r²SCAN+rVV10 gives an isolated GaN(11-20) slab of 16 cation planes built from the P6_3mc wurtzite phase (adsorbate-free) (remark: not checked against measurements) an effective CN in cation plane 7, numbered from the surface inward and averaged over both faces of 4.0 and an effective CN in cation plane 8, numbered from the surface inward and averaged over both faces of 4.0. PBE0-D3(BJ)/SMD//B3LYP-D4 with no outer waters gives the aqueous conversion of [MoO2(C6H5O)(OH)(H2O)2] (distorted octahedral, singlet, ligand bound by 1 phenolic O) to [MoO2(C6H5O)(OH)] (tetrahedral, singlet, ligand bound by 1 phenolic O) (balanced by liquid water; ligand, in any protonation state: phenolate) (remark: not checked against measurements) a Gibbs energy change under standard-state conditions at 25 °C of -12.6 kJ mol⁻¹. ωB97M-V//r²SCAN+rVV10 predicts that the reaction Zn* + F* + HCOOH(g) → Zn(HCOO)* + HF(g) at a top Zn atom (originally bonded to 4 F and 1 O) on fluorinated wurtzite ZnO(10-10) with 11.9 F/nm² (1.34 nm² supercell) (remark: not checked against measurements; the surface is metastable, as it has a lower form) has a reaction energy of the ligand uptake step of -0.24 eV. DFT (r2SCAN) predicts that As substituting for Si at the Σ19 (331)[1-10] symmetric tilt grain boundary in diamond-cubic Si (defect charge +1, 1 atom per 0.97 nm² of GB plane) (remark: not checked against measurements; no finite-size charge correction) has a segregation energy at the most stable site, relative to a substitutional site in bulk Si (negative = favorable segregation) of -0.15 eV. rev-vdW-DF2 predicts that HCOO adsorbed on Mo(110) precovered with 1.7 PhEt per nm² (1.75 nm² cell, PhEt: ethylbenzene) (remark: the search may have missed a lower arrangement of the layer) has a sum of net atomic Bader charges over the adsorbate of -1.37 e, a work function change upon adsorption, ΔΦ of -0.02 eV and a highest adsorbate normal-mode frequency (harmonic approximation) of 2957 cm⁻¹. DFT (r2SCAN) gives an O vacancy holding one H in amorphous Sn-Zn oxide (Sn:Zn = 1:2) (charge +1, with H bonded to Sn at 1.85 Å, Zn at 1.92 Å, and 2.52 Å from the nearest O) (remark: a learned potential made the glass; this method's wavenumbers just missed their lab check) a frequency of the highest harmonic H mode of 1453 cm⁻¹ and a Bader charge of the hydrogen atom of -0.48 e. DD-RSH-CAM predicts that a Sn-on-Sb substitution in zinc-blende AlSb (remark: a lower state may be missing; a further charge may be stable; this method missed its lab check) has an upper limit of the stable charge-state range of 0.00 e and a minimum stable charge q<sub>min</sub> of -1 e. RPBE//rev-vdW-DF2 gives the reaction SiH3I* → SiH3* + I* on Si-terminated NbSi2(10-12) (remark: not checked against measurements) an energy of reaction with all species adsorbed separately of -1.21 eV. rev-vdW-DF2//r²SCAN+rVV10 gives the reaction MoCl5 → MoCl4* + Cl* at a full inhibitor layer of benzenethiol (bound by PhSH → C6H5* + S* + ½ H2; 2.0 per nm²), less one molecule per cell, on bare tungsten(110) (surface cell area 1.48 nm²) (remark: not checked against measurements; from a constrained structure, not a true saddle) a TS energy relative to separated reactants of -5.23 eV and a ΔE‡ shift of the TS level by the inhibitor (inhibited − uninhibited, best site on each) of 0.90 eV. r²SCAN ΔSCF on r²SCAN+rVV10 geometries gives an Ir atom (in C8H12Ir; bonded to 4 C, and to 2 O of the surface) of the adsorbed product of the step O-H* + Ir(EtCp)(cod) → O-Ir(cod)* + EtCpH (cod = 1,5-cyclooctadiene) on OH-terminated α-cristobalite SiO<sub>2</sub>(101) bearing 4.9 single Si–OH groups per square nanometer (surface coverage 0.61 nm⁻²) (remark: its lab check passed, but had no case like this; its calibration, in a metal, may not carry over; the product may have lower forms; less sure for a transition metal in a compound) an Ir 4f7/2 core ionization energy (relative to the vacuum level of the surface with no adsorbate, calibrated using one experimental peak) of 66.78 eV. PBEsol on HSE06 geometries predicts that a Li-on-Zn substitution in monoclinic InGaZnO<sub>4</sub> in P2/m (Ga and Zn ordered in rows, charge 0, spin 1/2, about C1 symmetry, nucleus: O with 1 Li at 1.95 Å and 3 In at 2.13 to 2.14 Å, 2.84 Å from the atom with the most spin) has an a<sub>iso</sub>(¹⁷O) of -3.10 MHz, a ¹⁷O anisotropic hfi parameter (A∥ − a)/2 of -8.20 MHz, a ¹⁷O NQCC of 2.47 MHz and a N↑ − N↓ in the atom's Voronoi cell of 0.052 electrons. RPBE//r²SCAN+rVV10 gives the reaction Hf* + 4 F* + 2 SiH4(g) → Hf vacancy + HfH2F2(g) + 2 SiH3F(g) at a top Hf atom (originally bonded to 5 F and 1 O) on amorphous HfO<sub>2</sub> (6.7 F nm⁻²) (1.19 nm² supercell) (remark: r2SCAN+rVV10 missed its lab check on which materials etch; one patch of a glass that a learned potential made; the surface is metastable, as it has a lower form) an overall reaction energy per atom removed of 3.74 eV.